Calculated properties

r2SCAN meta-GGA predicts that Pb substituting for Nb in Nb2AlC MAX phase (space group No. 194) (1 in 16) has a cell parameter a of 3.114 angstrom, a c lattice constant of 14.18 angstrom, a doped-site bond distance d_avg, averaged over the 3 nearest neighbours of 2.709 angstrom and a ΔV/V (per-atom volumes) of 2.236 %.
r2SCAN meta-GGA gives Mo4AgCuAl10 (space group No. 47) a cell parameter a of 3.784 angstrom, a unit cell dimension b of 7.626 angstrom and a c lattice constant of 8.254 angstrom.
r2SCAN meta-GGA gives CaTaNO2 (space group I4/mcm) a cell parameter a of 5.457 angstrom and a c lattice constant of 8.154 angstrom.
r2SCAN meta-GGA gives Pb substituting for Sn in CaLaPt4Sn2 (space group No. 187) (1 in 8) a cell parameter a of 4.588 angstrom, a c lattice constant of 9.353 angstrom, a doped-site bond distance d_avg, averaged over the 6 nearest neighbours of 2.834 angstrom and a ΔV/V (per-atom volumes) of 0.243 %.
r2SCAN meta-GGA predicts that ordered Hg0.625Zn0.375Te (space group No. 1) has a cell parameter a of 4.515 angstrom, a unit cell dimension b of 10.13 angstrom and a c lattice constant of 11.97 angstrom.
r2SCAN meta-GGA gives Ca substituting for Na in RbNa2AuO2 (space group No. 58) (1 in 16) a cell parameter a of 5.623 angstrom, a unit cell dimension b of 10.02 angstrom, a c lattice constant of 4.040 angstrom, a doped-site bond distance d_avg, averaged over the 3 nearest neighbours of 2.227 angstrom and a ΔV/V (per-atom volumes) of 0.986 %.
r2SCAN meta-GGA predicts that SrCaGe (space group No. 129) has a cell parameter a of 4.956 angstrom, a c lattice constant of 7.732 angstrom, a mass density of 3.503 g/cc, a nearest-neighbor distance averaged over all atoms of 3.071 angstrom and a Ge–neighbour distance averaged over the 5 closest atoms of 3.059 angstrom.
r2SCAN meta-GGA predicts that Ta substituting for Cu in Cu2ZnGeTe4 (space group No. 121) (1 in 8) has a cell parameter a of 6.083 angstrom, a c lattice constant of 12.14 angstrom, a doped-site bond distance d_avg, averaged over the 4 nearest neighbours of 2.649 angstrom and a ΔV/V (per-atom volumes) of 3.151 %.
r2SCAN meta-GGA gives Sn substituting for Ga in Sc2AgGa (space group No. 123) (1 in 8) a cell parameter a of 3.350 angstrom, a c lattice constant of 6.976 angstrom, a doped-site bond distance d_avg, averaged over the 8 nearest neighbours of 2.994 angstrom and a ΔV/V (per-atom volumes) of 1.340 %.
HSE06 hybrid DFT gives AlNbO4 (space group No. 18) a cell parameter a of 4.491 angstrom, a unit cell dimension b of 4.928 angstrom and a c lattice constant of 5.469 angstrom.
r2SCAN meta-GGA predicts that Hg substituting for Ga (site 2 of 3) in ordered Ga0.75Al0.25P0.5Sb0.5 (space group No. 25) (4.17% Hg) has a cell parameter a of 4.070 angstrom, a unit cell dimension b of 4.110 angstrom, a c lattice constant of 11.72 angstrom, a doped-site bond distance d_avg, averaged over the 4 nearest neighbours of 2.647 angstrom and a ΔV/V (per-atom volumes) of 0.459 %.
r2SCAN meta-GGA gives Au substituting for Cu in TiCoNiCu (space group Pmmm) (1 in 8) a cell parameter a of 3.366 angstrom, a unit cell dimension b of 3.652 angstrom, a c lattice constant of 3.829 angstrom, a doped-site bond distance d_avg, averaged over the 12 nearest neighbours of 2.614 angstrom and a ΔV/V (per-atom volumes) of 1.657 %.
r2SCAN meta-GGA predicts that Ni substituting for Ag in L12 Pt3Ag (space group Pm-3m) (1 in 8) has a cell parameter a of 3.956 angstrom, a doped-site bond distance d_avg, averaged over the 12 nearest neighbours of 2.746 angstrom and a ΔV/V (per-atom volumes) of -1.121 %.
r2SCAN meta-GGA gives Hf substituting for Sc in CaScZn4 (space group No. 216) (1 in 4) a cell parameter a of 7.526 angstrom, a doped-site bond distance d_avg, averaged over the 16 nearest neighbours of 3.136 angstrom and a ΔV/V (per-atom volumes) of -0.560 %.
r2SCAN meta-GGA gives a substitutional C atom in alpha-Sn (space group No. 227) (1 in 32) a cell parameter a of 6.467 angstrom, a doped-site bond distance d_avg, averaged over the 4 nearest neighbours of 2.296 angstrom and a ΔV/V (per-atom volumes) of -4.494 %.
HSE06 hybrid DFT predicts that Sr6S5Se (space group C2/m) has a cell parameter a of 7.441 angstrom, a unit cell dimension b of 12.89 angstrom, a c lattice constant of 7.440 angstrom, a mass density of 3.777 g/cc, a nearest-neighbor distance averaged over all atoms of 3.008 angstrom and a β angle of the conventional unit cell of 109.5 deg.
r2SCAN meta-GGA gives an ultrathin sheet of ordered LaSe0.5S0.5Te2 a cell parameter a of 4.303 angstrom and a separation of the outermost nuclei along the surface normal of 9.024 angstrom.
r2SCAN meta-GGA predicts that La4RhPd (space group P4/mcc) has a cell parameter a of 7.208 angstrom and a c lattice constant of 6.657 angstrom.
r2SCAN meta-GGA gives Ta4Mo3Ir (space group Pmmm) a cell parameter a of 3.226 angstrom, a unit cell dimension b of 4.527 angstrom and a c lattice constant of 9.029 angstrom.
DFT (PBEsol) gives Pd substituting for Ni in C1b NiMnSb (1 in 8) a cell parameter a of 5.859 angstrom, a doped-site bond distance d_avg, averaged over the 8 nearest neighbours of 2.614 angstrom and a ΔV/V (per-atom volumes) of 2.032 %.
DFT (PBEsol) gives Cd substituting for Zn (site 1 of 3) in Sr2Pt3Zn4In (space group No. 21) (1 in 12) a cell parameter a of 5.884 angstrom, a unit cell dimension b of 5.921 angstrom, a c lattice constant of 11.50 angstrom, a doped-site bond distance d_avg, averaged over the 4 nearest neighbours of 2.693 angstrom and a ΔV/V (per-atom volumes) of 1.163 %.
DFT (PBEsol) gives Cu substituting for Si in gupeiite (Fe3Si) (1 in 8) a cell parameter a of 5.539 angstrom, a doped-site bond distance d_avg, averaged over the 8 nearest neighbours of 2.433 angstrom and a ΔV/V (per-atom volumes) of 0.609 %.
r2SCAN meta-GGA gives B substituting for C in Si7C (space group No. 121) (1 in 8) a cell parameter a of 5.183 angstrom, a c lattice constant of 10.29 angstrom, a doped-site bond distance d_avg, averaged over the 4 nearest neighbours of 2.017 angstrom and a ΔV/V (per-atom volumes) of 0.612 %.
DFT (PBEsol) predicts that Lu substituting for Sr in ordered Sr0.5Ca0.5N2 (space group No. 5) (1 in 4) has a cell parameter a of 6.348 angstrom, a unit cell dimension b of 3.960 angstrom, a c lattice constant of 6.479 angstrom, a doped-site bond distance d_avg, averaged over the 10 nearest neighbours of 2.527 angstrom and a ΔV/V (per-atom volumes) of -3.312 %.
r2SCAN meta-GGA gives RhPdBi4 (space group No. 123) a cell parameter a of 4.758 angstrom and a c lattice constant of 6.780 angstrom.
r2SCAN meta-GGA gives La12Y3In (space group No. 123) a cell parameter a of 5.176 angstrom and a c lattice constant of 21.08 angstrom.
DFT (PBEsol) predicts that Zn substituting for Co (next to 2 Co, 6 Ni and 4 Pt) in Co3Pt2Ni3 (space group No. 115) (1 in 12) has a cell parameter a of 3.622 angstrom, a c lattice constant of 7.185 angstrom, a doped-site bond distance d_avg, averaged over the 12 nearest neighbours of 2.586 angstrom and a ΔV/V (per-atom volumes) of 0.552 %.
r2SCAN meta-GGA gives Ti4Mo3 (space group No. 8) a cell parameter a of 10.04 angstrom, a unit cell dimension b of 3.172 angstrom, a c lattice constant of 7.190 angstrom, a mass density of 7.038 g/cc, a nearest-neighbor distance averaged over all atoms of 2.653 angstrom and a β angle of the conventional unit cell of 98.95 deg.
HSE06 hybrid DFT gives S substituting for O (site 3 of 3) in Sr2YSbO6 (space group P21/c) (1 in 24) a cell parameter a of 5.865 angstrom, a unit cell dimension b of 5.958 angstrom, a c lattice constant of 10.11 angstrom, a doped-site bond distance d_avg, averaged over the 2 nearest neighbours of 2.435 angstrom and a ΔV/V (per-atom volumes) of 2.842 %.
r2SCAN meta-GGA gives Mn substituting for Cu in Sr3Cu2Ga7 (space group No. 12) (1 in 6) a cell parameter a of 9.841 angstrom, a unit cell dimension b of 5.683 angstrom, a c lattice constant of 9.292 angstrom, a doped-site bond distance d_avg, averaged over the 6 nearest neighbours of 2.642 angstrom and a ΔV/V (per-atom volumes) of 0.776 %.
r2SCAN meta-GGA gives Bi substituting for Sb in Sr3BSbO3 (space group No. 194) (1 in 6) a cell parameter a of 5.348 angstrom, a c lattice constant of 13.70 angstrom, a doped-site bond distance d_avg, averaged over the 8 nearest neighbours of 3.456 angstrom and a ΔV/V (per-atom volumes) of 0.344 %.
r2SCAN meta-GGA gives CaIrInGa2Al (space group Pmma) a cell parameter a of 7.845 angstrom, a unit cell dimension b of 4.146 angstrom and a c lattice constant of 7.149 angstrom.